compound; case; method; remark; initial-state Zn 1s binding-energy shift (relative to its element's mean in the defect-free film) [eV]; initial-state Zn 1s binding-energy shift (relative to the same atom without the defect) [eV]
amorphous In-Ga-Zn oxide (In:Ga:Zn = 4:2:3); "Zn atom (bonded to 4 O; 3.38 Å from the defect) at interstitial H (charge -1; as a hydroxyl; nearest metals Zn at 2.4 Å, Ga at 2.5 Å, Zn at 3.0 Å, In at 3.2 Å and Ga at 3.3 Å)"; DFT-r2SCAN; "not checked against measurements; a learned potential made the glass; it may ionize in a larger cell; metals trap two of the electrons, and in HSE06 such forms are almost never as stable as charge +1; includes a lasting rearrangement of the glass; without the cell's charged background, about 0.2 eV higher per unit of positive charge; with the core hole its sign may differ"; -0.33; -0.14